Calculated properties

Task: estimate the PBE+D3(BJ) result for ReWSe4 (P-6m2) (at 2 GPa).
Answer: ΔV/V_0 -3.816 %

Task: estimate the PBEsol result for ordered In0.5Sc0.5N (P-4m2).
Answer: directional harmonic mean hole mass ⟨1/m_h*⟩⁻¹ 1.116 m_e